Calculated properties

formula & symmetry & system & functional & remark & result \\
\hline
intermediate in the aqueous cleavage of the Si-C bond of Si(OH)3-CH3 (a cluster model of a low-k organosilicate) by HF with H3O⁺ & - & 3 further explicit waters, etchant at 1 mol/L, its parts already together, associative path; at this point: adduct & B3LYP-D4/C-PCM & - & distance between the central Si and the leaving C 1.861 angstrom; new-bond length d(Si–F) 1.707 angstrom; ∠(new bond, bond to LG) 97 deg \\
Si-Ge bond breaking by HF(aq) in SiGe modeled as a Si(GeH3)2(OH)-GeH3 cluster & - & with 3 extra explicit water molecules and 1 M etchant, via an associative route & PBE0-D3(BJ)/SMD//B3LYP-D4 & this method missed its lab check; the change with temperature is unreliable; ωB97M-V's barriers for Ge and SiGe are far above those from measured etch rates & log10 of the Eyring rate constant per bond (s⁻¹) at 80 °C and 1 M etchant -0.2 \\
electron-impact dissociative attachment of ClCN gas forming CN and Cl⁻ & - & parent molecule: cyanogen chloride & PBE0-D3(BJ)//ωB97X-D3(BJ) & not checked against measurements & thermochemical onset at 0 K 1.07 eV \\
α-cristobalite SiO2(101) with 4.9 F per nm² & - & ligand transfer F* + SiCl3(CH3) → Cl* + SiFCl2(CH3), which hands Cl to a top Si atom (originally bonded to 3 O and 1 F), 1.63 nm² cell & rev-vdW-DF2//r2SCAN+rVV10 & not checked against measurements & ΔE_ads before reaction (negative if bound) -0.31 eV; reaction energy ΔE = E(separated products) − E(separated reactants) 0.01 eV; reaction energy to the adsorbed products, referenced to the separated reactants, excluding desorption -0.22 eV; desorption energy of the gaseous reaction product 0.23 eV \\
cubic SrTiO3 & Pm-3m & Mo on Sr's site, with the pure elements as reservoirs & rev-vdW-DF2 with HSE06 band edges & not checked against measurements & formation energy for EF in the middle of the band gap 2.64 eV; defect charge state q (EF at midgap) 4 e \\
wurtzite AlN with Mg and Zr substituting for 25% and 25% of all cations, respectively, and successively filling neighboring (0001) planes & - & fully relaxed Al24Mg12Zr12N48 supercell, single-domain & HSE & the same calculation in r2SCAN+rVV10 missed its lab check & piezoelectric strain constant d33 11.8 pm/V; piezoelectric strain constant d31 -5.0 pm/V; piezoelectric strain constant d15 -6.7 pm/V; film piezoelectric modulus d33,f under substrate clamping, along c 6.75 pm/V \\
excess Sn atom in non-crystalline SiO2 & - & EF halfway between the valence and conduction band edges & PBEsol on r2SCAN geometries & not checked against measurements; a learned potential made the glass & preferred charge state 1 e \\
a single Mo adatom at a close-packed step, with Mg in every second site of its edge, of Mo(110) & - & - & transition-state theory on RPBE with r2SCAN+rVV10's prefactor & the same calculation in r2SCAN+rVV10 missed its lab check on barriers; the adatom is metastable, as it's lower once it enters or rearranges the surface; the added element's arrangement is assumed & terrace hopping rate per path at 25 °C 210 s⁻¹; terrace hopping rate per path at 100 °C 21000 s⁻¹; terrace hopping rate per path at 250 °C 4e+06 s⁻¹; terrace hopping rate per path at 400 °C 7.3e+07 s⁻¹ \\
baddeleyite (ZrO2) & - & point defect Li_Zr, net magnetization 1 μB (q = 0), 0 μB (q = -1) & r²SCAN & the host also self-traps holes; such energies were too low in their lab check & vertical hole photoionization energy of the defect in charge state 0 2.19 eV \\
heavily doped GaAs (F-43m) with 3.7% substitution of Ga by Be ([Be] = 8.1×10²⁰ cm⁻³) & - & periodic dopants in charge state q = 0, undoped lattice parameters from r2SCAN, w/o SOC & TASK on r2SCAN geometries & not checked against measurements & Ω_cell × rms hole–dopant matrix element Mkk′ for k and k′ 0.64 Å⁻¹ apart at 0.34 eV from the band edge 13 eV Å³ \\
gas-phase reaction SiMe(OMe)3 + H2O → Si(OH)(OMe)3 + CH4 & - & - & ωB97M-V//PBE0-D3(BJ) & - & reaction enthalpy change, ΔH_rxn (298 K) -110.3 kJ mol⁻¹; ΔrG (298 K, 1 bar) -106 kJ mol⁻¹; ΔrG (500 K, 1 bar) -103 kJ mol⁻¹; ΔrG (700 K, 1 bar) -100 kJ mol⁻¹ \\
polar orthorhombic Hf0.5Zr0.5O2 (space group 29) with cation-site Mg at 3.12% and compensating O vacancies on 1.56% of the O sublattice & - & (111) thin film, in-plane biaxial strain +1%, one Zr16Hf15MgO63 quasirandom supercell, homogeneous ferroelectric switching with the path passing through the tetragonal polymorph & HSE06 on r2SCAN+rVV10 geometries & not checked against measurements; the tetragonal structure is distorted & energy barrier for polarization reversal 42.4 meV per formula unit \\
C + Cu system (two neutral atoms in free space) & - & lowest state found, E(AB) − E(A) − E(B) & scalar-relativistic r2SCAN & not checked against measurements & interaction energy ΔE_int at 1.5 Å -1.983 eV \\
zincite (ZnO) & - & point defect Ag_Zn, charge 0, spin 1/2, about C3v symmetry, nucleus: Ag with 4 O at 2.08 to 2.21 Å, part of the defect and with the most spin & DD-PBE0 on HSE06 geometries & transition-metal guests' couplings missed their lab check; the orbital term is left out, and may be large & Fermi contact term a for ¹⁰⁷Ag 100 MHz; anisotropic ¹⁰⁷Ag hyperfine constant b (A∥ = a + 2b) -33.6 MHz \\
Mo adatom on pseudomorphic 2 ML Re/Ru(0001) & - & - & transition-state theory on r2SCAN+rVV10 & not checked against measurements; the added element's arrangement is assumed & k_hop per path along the easiest direction (T = 25 °C) 2.5e+06 s⁻¹; k_hop per path along the easiest direction (T = 100 °C) 4e+07 s⁻¹; k_hop per path along the easiest direction (T = 250 °C) 9.5e+08 s⁻¹; k_hop per path along the easiest direction (T = 400 °C) 5.5e+09 s⁻¹ \\
InAs & F-43m & Ga on In's site at the coherent twin boundary on (111), a rotation twin, charge 0 & HSE06 on r2SCAN geometries & not checked against measurements & E_seg at the site nearest the fault plane, negative for binding 0.015 eV; segregation energy at the lowest-energy site near the fault (negative = bound) 0.001 eV \\
symmetric cleavage of gas-phase (COF)2 to give FCO + FCO & - & parent molecule: oxalyl fluoride & PBE0-D3(BJ)//ωB97X-D3(BJ) & not checked against measurements & D_0 3.59 eV \\
β-Si3N4 & - & point defect Cr_Si, net magnetization 1 μB (q = +1), 2 μB (q = 0) & HISS & such values missed their lab check & emission bandwidth at 0 K for electron capture by a center of charge +1 0.65 eV \\
the gas-phase reaction TeH(iPr) → Te + C3H8 & - & - & CCSD(T)//PBE0-D3(BJ) & not checked against measurements; spin-orbit coupling is treated only roughly & reaction enthalpy change, ΔH_rxn (298 K) 73.9 kJ mol⁻¹ \\
Ru2Al3 & I4/mmm & point defect V_Ru & r2SCAN + dilute-defect thermodynamics & not checked against measurements & effective defect formation energy in the stoichiometric compound at low temperature 2.05 eV \\
(0001) face of 4H-SiC with each surface silicon capped by a single OH group & - & band of the torsion of OH bonded to Si (mixed with the motion of the slab's own bonds; 7 modes per cell), 1.0 nm² supercell & rev-vdW-DF2 & not checked against measurements; an idealized termination; less sure, as it couples to atoms that were held & infrared band strength per cell for out-of-plane polarisation 0.0 km/mol \\
α-Al2O3 & R-3c & interstitial Pt & r²SCAN & this charge state isn't settled & shortest Pt–O separation, defect charge +4 1.98 angstrom; shortest Pt–O separation, defect charge +3 2.00 angstrom; shortest Pt–O separation, defect charge +2 2.13 angstrom; shortest Pt–O separation, defect charge +1 2.03 angstrom; shortest Pt–O separation, defect charge 0 1.96 angstrom; shortest Pt–Al separation, defect charge -2 2.23 angstrom \\
amorphous In-Ga-Zn oxide (In:Ga:Zn = 1:2:1) & - & O atom (neighbours Ga at 1.83 Å (which has 4 O), Ga at 1.85 Å (4 O), Zn at 1.99 Å (5 O); 2.86 Å from the defect) at an O vacancy holding one H (charge +1; as H on metal; the missing O was bonded to 1 In, 2 Ga and 1 Zn; nearest metals Zn at 1.9 Å, In at 2.0 Å, Ga at 2.4 Å, Ga at 2.9 Å and Ga at 3.2 Å) & HSE06 on r2SCAN geometries & such values missed their lab check; a learned potential made the glass; includes a lasting rearrangement of the glass & oxygen-17 quadrupolar coupling C_Q 5.81 MHz; asymmetry ηQ of the quadrupole coupling tensor 0.25 \\
surface reaction Ni(CH2CHCH2)(CH2CHCH)_ads → Ni(CH2CHCH2)_ads + CH2CHCH_ads over Ni(111) & - & - & RPBE//rev-vdW-DF2 & this method puts whole depositions too far uphill & reaction energy for separately adsorbed reactants and products 0.16 eV \\